At the ωB97X-D3(BJ) level, the transition state of the gas-phase oxidative addition RhH(PF3)3 + NH3 → RhH2(NH2)(PF3)3 (singlet path) shows a r(N–H) for the bond being broken of 1.58 Å, a N–H Mayer BO (bond being broken) of 0.20, an incipient Rh–N bond distance of 2.14 Å, a MBO of the forming Rh–N bond of 0.73, an incipient Rh–H bond distance of 1.58 Å and a MBO of the forming Rh–H bond of 0.69.
According to ωB97X-D3(BJ), the transition state of the gas-phase oxidative addition TaHCp2 + NH3 → TaH2(NH2)Cp2 (singlet-state reaction) has a r(N–H) for the bond being broken of 1.37 Å, a N–H Mayer BO (bond being broken) of 0.24, an incipient Ta–N bond distance of 2.28 Å, a MBO of the forming Ta–N bond of 0.68, an incipient Ta–H bond distance of 1.79 Å and a MBO of the forming Ta–H bond of 0.59.